Computed values

BaCl2 (Fm-3m), on the lattice of SrCl2 by GW (G₀W₀@PBE) -> calculated smallest direct gap 7.996 eV
Lu₂GaScO₆ (P6̄m2, no. 187) by LDA -> cell parameter a 3.447 Å, lattice parameter c 11.79 Å, mass density 7.672 g/cm3, mean nearest-neighbor separation 2.012 Å
RbGeBrI₂ (Cm, no. 8), uniaxial [001] strain of +1.2% by GGA-PBEsol (remark: without LO-TO splitting) -> highest phonon wavenumber at q = 0 (without LO–TO splitting) 167 cm⁻¹
Ruddlesden–Popper K₂NiF₄ by GGA-PBEsol (remark: not the ground state) -> mass density 3.404 g/cm3, mean nearest-neighbor separation 2.173 Å, cell parameter a 4.002 Å, lattice parameter c 12.96 Å, average distance from the Ni site to its 6 nearest neighbors 1.999 Å [measured: a = 4.006, c = 13.076 Å (tetragonal, X-ray powder diffraction)]
Zr2GeSiO8 (I-4), +1% biaxial strain in the (100) plane by GGA-PBE -> lattice parameter c 10.77 Å, mass density 5.395 g/cm3, mean nearest-neighbor separation 1.803 Å, minimum first-shell distance around Zr 2.120 Å, longest Zr–X distance (X = first-shell neighbor) 2.381 Å, relative change in the (100) interplanar spacing -0.816 %
MoSSe (P6̄m2, no. 187), uniaxial [112̄0] strain of +1% by HSE06@PBE -> calculated smallest direct gap 1.360 eV
Ag₂NiSn (F4̄3m, no. 216), at the lattice parameters of Cu₂NiSn by r²SCAN -> magnetic moment per atom 0.00 μ_B/atom
CaFe2O4-type CaV₂O₄ by PBE+U -> E_f -2.81 eV/atom
Pb₂InVO₆ (P4/mmm, no. 123), under 4 GPa pressure by PET-OMat-S (machine-learned potential) -> mean atomic volume 13.2 Å³/atom
Bi₄S₃Te₃, free-standing 2D crystal, uniaxial strain of +2% in the sheet plane, transverse to the shortest primitive vector by LDA (remark: doubtful) -> CBM depth below vacuum 4.66 eV
Ga₆As (R3̄m, no. 166) by PET-OMAD-S (machine-learned potential) -> E_f 0.02 eV/atom
LiBr, sheet by PET-OMat-S (machine-learned potential) -> average in-plane Young's modulus of the sheet 11.57 N/m
LaSb5O12 (R-3m), +1% biaxial strain in the (0001) plane by GGA-PBEsol -> energy difference ΔE with respect to the unstrained lattice 1.901 meV atom⁻¹, average in-plane normal stress (+ tensile, − compressive) 2.370 GPa
Ga₇P₄Sb₃ (Cm, no. 8), Cm ordering, 48% unlike pairs by GGA-PBE -> ΔE relative to the Cm ordered structure (52% unlike pairs) -3.203 meV atom⁻¹
InGaPSb (P3m1, no. 156) by PET-OMat-S (machine-learned potential) -> mean atomic volume 28.4 Å³/atom
NaAg₃Li₄S₄ (P4̄3m, no. 215) by GGA-PBE -> mean atomic volume 18.5 Å³/atom
Ba₂ZnOsO₆ (Fm3̄m, no. 225) by PET-OMat-S (machine-learned potential) -> mean atomic volume 13.8 Å³/atom
CrFeBP (Pmn2₁, no. 31) by GGA-PBE -> magnetic moment per atom 0.45 μ_B/atom
W2MoSi6 (C222), -1% biaxial strain in the (010) plane by HSE03 (remark: doubtful: the gap is so narrow that the bands may be crossed or inverted) -> calculated smallest direct gap 0.757 eV
Sn₂SO, free-standing 2D crystal by HSE06@PBE -> calculated smallest direct gap 2.135 eV
Cu₂SbBr (P3m1, no. 156), under 2 GPa pressure by LDA -> mean atomic volume 21.6 Å³/atom
RbLi₄La (P6/mmm, no. 191), uniaxial strain ∥ [0001]: -3%, transverse dimensions constant by GGA-PBEsol (remark: doubtful) -> lowest zone-center optical phonon frequency (negative if imaginary) 42.96 cm⁻¹
W₄Se₅Te₃ (Pm, no. 6) by optB88-vdW -> calculated band gap Eg 0.86 eV
Pb2BiTaO6 (P4/mmm), at 6 GPa by GGA-PBE -> DOS within ~0.2 eV of EF 0.201 states/eV per atom